According to transition-state theory on optB88-vdW//r²SCAN+rVV10, pentakis(dimethylamido)tantalum adsorbed on a full inhibitor layer of (dimethylamino)trimethylsilane (bound by SiMe3(NMe2) + H* → SiC3H9* + C2H7N; 2.8 per nm²) on amorphous SiO2 with 4.1 OH per nm² (1.45 nm² cell, gas at 10 Pa) (remark: not checked against measurements; one patch of a glass that a learned potential made; the slab has a lower form; with estimated vibrations) has a log10(equilibrium coverage) of the molecularly adsorbed species at 250 °C, as a fraction of sites and with reactions neglected of -7.6.